Calculated properties

At the LDA level, tetragonal Sc8Zr2ZnHg (I4/mmm) (remark: doubtful: it includes the strain energy of another functional's geometry) shows an enthalpy of mixing ΔH_mix from the P4/mmm end members Sc4ZrZn and Sc4ZrHg of 5.796 meV per atom.